First-principles data

| crystal | symmetry | method | result |
|---|---|---|---|
| Y2NiGa | P21/m | r2SCAN | resistivity × MFP, worst axis 31.5 ×10⁻¹⁶ Ω m² |
| Hf4PdC2 | No. 63 | r2SCAN | resistivity × MFP, worst axis 54.2 ×10⁻¹⁶ Ω m² |
| BaPdIn | No. 12 | r2SCAN | resistivity × MFP, worst axis 59.5 ×10⁻¹⁶ Ω m² |
| Hf5Te4 | No. 87 | r2SCAN | resistivity × MFP, worst axis 24.6 ×10⁻¹⁶ Ω m² |
| Ba2Au3ZnGa4 | No. 115 | r2SCAN | resistivity × MFP, worst axis 31.3 ×10⁻¹⁶ Ω m² |
| Mg4RhZn | No. 140 | r2SCAN | resistivity × MFP, worst axis 12.6 ×10⁻¹⁶ Ω m² |
| Ni5Cu6 | No. 12 | r2SCAN | resistivity × MFP, worst axis 11.6 ×10⁻¹⁶ Ω m²; spin polarization P of the electric current 74 % |
| Ag2CuF5 | Pbam | r²SCAN+U | resistivity × MFP, worst axis 134 ×10⁻¹⁶ Ω m²; spin polarization P of the electric current -100 % |
| La4Ag | No. 139 | r2SCAN | resistivity × MFP, worst axis 52.8 ×10⁻¹⁶ Ω m²; spin polarization P of the electric current -24 % |
| ZrPtGa5 | No. 123 | r2SCAN | resistivity × MFP, worst axis 21.7 ×10⁻¹⁶ Ω m² |
| La8Sn5Te | I-4 | r2SCAN | resistivity × MFP, worst axis 56.4 ×10⁻¹⁶ Ω m²; spin polarization P of the electric current 71 % |
| Ba4Au3 | C2/m | r2SCAN | resistivity × MFP, worst axis 47.8 ×10⁻¹⁶ Ω m² |
| TmPtSi | No. 62 | r2SCAN | resistivity × MFP, worst axis 23.7 ×10⁻¹⁶ Ω m² |
| YbCo2Ge2 | No. 139 | r2SCAN | resistivity × MFP, worst axis 18.4 ×10⁻¹⁶ Ω m²; spin polarization P of the electric current 9 % |
| Ca2PtGe2 | No. 127 | r2SCAN | resistivity × MFP, worst axis 58.8 ×10⁻¹⁶ Ω m² |
| Mg3Au5 | No. 123 | r2SCAN | resistivity × MFP, worst axis 11.3 ×10⁻¹⁶ Ω m² |
| Y2Fe7 | No. 166 | r2SCAN | resistivity × MFP, worst axis 25.6 ×10⁻¹⁶ Ω m²; spin polarization P of the electric current 65 % |
| Mg3CrHf2N6 | C2/m | r2SCAN | resistivity × MFP, worst axis 211 ×10⁻¹⁶ Ω m²; spin polarization P of the electric current 100 % |
| Y8As3PSe3 | No. 166 | r²SCAN+rVV10 | resistivity × MFP, worst axis 27.8 ×10⁻¹⁶ Ω m² |
| MgTi2NiPt2Zn2 | No. 115 | r2SCAN | resistivity × MFP, worst axis 62.3 ×10⁻¹⁶ Ω m² |
| ScAgSn | No. 189 | r2SCAN | resistivity × MFP, worst axis 91.7 ×10⁻¹⁶ Ω m² |
| AgZn2 | No. 12 | r2SCAN | resistivity × MFP, worst axis 10.8 ×10⁻¹⁶ Ω m² |
| Hf5TaCo6 | Immm | r2SCAN | resistivity × MFP, worst axis 18.4 ×10⁻¹⁶ Ω m²; spin polarization P of the electric current 31 % |
| CaMg3Rh4 | No. 123 | r2SCAN | resistivity × MFP, worst axis 9.89 ×10⁻¹⁶ Ω m² |
| Mg18Al11 | No. 8 | r2SCAN | resistivity × MFP, worst axis 19.6 ×10⁻¹⁶ Ω m² |
| Hf3Fe8Ge | No. 160 | r2SCAN | resistivity × MFP, worst axis 29.1 ×10⁻¹⁶ Ω m²; spin polarization P of the electric current 25 % |
| HfTiCuAu | No. 99 | r2SCAN | resistivity × MFP, worst axis 19.7 ×10⁻¹⁶ Ω m² |
| RhCuZnGa | Pmmm | r2SCAN | resistivity × MFP, worst axis 9.22 ×10⁻¹⁶ Ω m² |
| ZrZnInGa | No. 47 | r2SCAN | resistivity × MFP, worst axis 15.8 ×10⁻¹⁶ Ω m² |
| U2MnCo3Si4 | No. 115 | r2SCAN | resistivity × MFP, worst axis 90.8 ×10⁻¹⁶ Ω m²; spin polarization P of the electric current -3 % |
| Ti2VAuC | P4/mmm | r2SCAN | resistivity × MFP, worst axis 23.4 ×10⁻¹⁶ Ω m² |
| ThTl | No. 57 | r2SCAN | resistivity × MFP, worst axis 72.6 ×10⁻¹⁶ Ω m² |